Calculated properties

| crystal | space group | case | functional | remark | defect formation energy [eV] |
|---|---|---|---|---|---|
| AlB2-type VB2 | P6/mmm | neutral B vacancy, 24-atom cell, B-rich | DFT (PBE) | - | 0.92 |
| monoclinic CdMg3F8 | P2/m | neutral F monovacancy (V_F) (site 3 of 4), 24-atom cell, from the pure elements | DFT (PBEsol) | doubtful | 4.79 |
| beta-Ti3Au | Pm-3n | neutral Ti vacancy, 32-atom cell, Ti-rich | r2SCAN meta-GGA | - | 2.66 |
| ScRuP | P-62m | neutral P vacancy (next to 3 Ru and 6 Sc), 27-atom cell, from the pure elements | DFT (PBE) | - | 4.48 |
| tetragonal TcReAg2O8 | I-4 | neutral O monovacancy (V_O) (next to 1 Tc), 24-atom cell, from the pure elements | MACE-MPA-0 (machine-learned potential) | - | 3.29 |
| hexagonal Ni4LaNaSi2 | P-6m2 | neutral interstitial La (La_i), 32-atom cell, from the pure elements | DFT-LDA | doubtful: it includes the strain energy of another functional's geometry | -2.13 |
| tetragonal ZnHg2CdTe4 | I-4 | neutral Zn-on-Hg antisite defect (Zn_Hg) (site 2 of 2), 32-atom cell, from the pure elements | r2SCAN meta-GGA | - | -0.61 |
| trigonal Al5GaN6 | P3m1 | neutral Al-on-Ga antisite defect (Al_Ga), 48-atom cell, from the pure elements | PET-OMat-S (machine-learned potential) | - | -1.92 |
| Ga3AlAs4 | P3m1 | neutral Ga vacancy (site 1 of 3), 32-atom cell, from the pure elements | PBE+D3 | doubtful: it includes the strain energy of another functional's geometry | 3.30 |
| orthorhombic CoHfSi | Imm2 | neutral interstitial Co (Co_i), under -0.75% of biaxial strain in the (110) plane (on the ordered crystal's own axes), 24-atom cell, from the pure elements | DFT (PBEsol) | - | -2.03 |
| orthorhombic Ag2Sr | Imma | neutral Ag monovacancy (V_Ag), 24-atom cell, Sr-rich | DFT (PBEsol) | - | 0.38 |
| monoclinic NbTaTiO6 | C2/m | neutral Nb-on-Ta antisite defect (Nb_Ta) (site 1 of 2), 36-atom cell, from the pure elements | DFT (PBEsol) | - | 0.61 |
| monoclinic AlIn2PAs2 | Cm | neutral As-on-In antisite defect (As_In), 30-atom cell, from the pure elements | DFT (PBEsol) | doubtful | 1.58 |
| HfTiSe4 | P-3m1 | neutral Ti vacancy, 24-atom cell, from the pure elements | PBE+D3(BJ) | - | 5.78 |
| GaScO3 | R32 | neutral Ga-on-Sc antisite, 40-atom cell, from the pure elements | DFT (PBEsol) | - | 4.07 |
| triclinic NbTi2N3 | P-1 | neutral N monovacancy (V_N) (site 3 of 4), 24-atom cell, from the pure elements | MACE-MPA-0 (machine-learned potential) | - | 1.70 |
| trigonal Al4N3P | P3m1 | neutral N monovacancy (V_N) (site 1 of 3), 32-atom cell, from the pure elements | DFT (PBEsol) | - | 4.39 |
| rhombohedral Mg2GeSiO6 | R3 | neutral Mg monovacancy (V_Mg) (site 2 of 2), 40-atom cell, from the pure elements | PET-OMat-S (machine-learned potential) | - | 8.14 |
| Pb2HfTiO6 | Amm2 | neutral Pb vacancy, 30-atom cell, from the pure elements | DFT (PBEsol) | - | 4.53 |
| hexagonal TiSiC2 | P6_3mc | neutral Si-on-C antisite defect (Si_C) (next to 3 Si and 1 Ti), 32-atom cell, from the pure elements | DFT (PBE) | - | 1.94 |
| SnSiO4 | C2221 | neutral Si vacancy, 24-atom cell, from the pure elements | r2SCAN meta-GGA | - | 14.57 |
| PtTe2 | P-3m1 | neutral Te vacancy, 27-atom cell, Pt-rich | DFT (PBE) | doubtful: it includes the strain energy of another functional's geometry | 1.15 |
| monoclinic Al6Se5S | Cm | neutral Se monovacancy (V_Se) (site 1 of 5), 36-atom cell, from the pure elements | DFT-LDA | doubtful: it includes the strain energy of another functional's geometry | 3.26 |
| monoclinic AlGa2ScO6 | Cm | neutral Ga monovacancy (V_Ga) (site 2 of 2), 30-atom cell, from the pure elements | DFT-LDA | doubtful: it includes the strain energy of another functional's geometry | 9.54 |